| compound | space group | case | theory | remark | result |
|---|---|---|---|---|---|
| TaFeCSe₂ | #156 | - | rVV10 | - | compression modulus 63 GPa |
| PbSn₆Si₃ | #160 | - | DFT (r2SCAN) | - | formation energy from the elements 0.22 eV atom⁻¹ |
| AgCdIrH6 | F-43m | - | DFT (r2SCAN) | - | average volume per atom 9.3 Å3/atom |
| SnAu₄Y | #191 | - | PET-OMat-S (machine-learned potential) | without LO-TO splitting | top zone-centre optical mode 165 1/cm |
| Nb₂CuSb₃ | #115 | +1.5% axial strain along [001] at fixed cross-section | hybrid DFT (HSE06) | - | calculated band gap E_g 0.00 eV |
| ordered InSb₀.₅As₀.₅ | #115 | - | DFT (PBEsol) | without LO-TO splitting | top zone-centre optical mode 197 1/cm |
| CoFe₂VTa₂ | #12 | - | DFT (r2SCAN) | doubtful | formation energy from the elements -0.12 eV atom⁻¹ |
| SrCO₃ (strontium carbonate) | #44 | lattice parameters set to BaCO₃ values | DSH | - | calculated band gap E_g 8.24 eV |
| rock-salt magnesium monosulfide | - | - | DFT (PBEsol) | - | transverse acoustic velocity v_T in polycrystalline form 4.524 km s⁻¹; Θ_D (elastic) 575.3 K |
| AuBa₂O₂Cl | #166 | - | hybrid DFT (HSE06) | - | lattice parameter a 4.300 Å; lattice constant c 29.31 Å; crystallographic density D_x 5.722 g cm⁻³; mean nearest-neighbour distance 2.412 Å; mean Au–neighbor distance (2 nearest neighbors) 1.999 Å |
| ordered Ba₀.₅Sr₀.₅ | #221 | - | HISS | - | DOS within ~0.2 eV of E_F 1.417 states/eV per atom; Fermi-surface average of v_F 2.498 10⁵ m/s |
| Ca₂SrBaO₂Te₂ | #156 | - | r2SCAN+D4 | without LO-TO splitting | top zone-centre optical mode 555 1/cm |
| BaCa2LaNi | P4/mmm | - | OFR2 | - | DOS within ~0.4 eV of E_F 0.948 states/eV per atom |
| VH | Cccm | - | DFT-LDA | - | average volume per atom 7.5 Å3/atom |
| ordered Ca₀.₈Ba₀.₂Te | #139 | - | DFT (PBEsol) | - | lowest Γ-point phonon frequency excluding acoustic modes (imaginary reported as negative) 30.17 1/cm |
| WMo₂Nb | #40 | - | DFT (r2SCAN) | - | average volume per atom 16.5 Å3/atom |